DFT results

N vacancy near the Si₃N₄/Al₀.₂₅Ga₀.₇₅N interface, polar faces of Al₀.₂₅Ga₀.₇₅N, interface 1, a-Si₃N₄ on the metal face of Al₀.₂₅Ga₀.₇₅N(0001), 1.5 Å into the Si₃N₄, Ga/Si coordination 1/2
functional: HISS
remark: one site in one model; the defect moves or rebonds away from this site; not converged with the cell's size; the same calculation in HSE06 missed its lab check
energy of the +1/-1 transition level relative to the valence-band edge of Al₀.₂₅Ga₀.₇₅N: 3.00 eV

substitutional S replacing the dangling-bond N of the Ga3 back-bonded site near a SiO₂–polar Al₀.₂₅Ga₀.₇₅N interface, d = 1.1 Å into Al₀.₂₅Ga₀.₇₅N, interface 2: N-polar Al₀.₂₅Ga₀.₇₅N(0001̄)/SiO₂
functional: HISS
remark: one site in one model; a metastable level in HSE06; the defect moves or rebonds away from this site; the same calculation in HSE06 missed its lab check
energy of the +2/+1 transition level relative to the valence-band edge of Al₀.₂₅Ga₀.₇₅N: 2.06 eV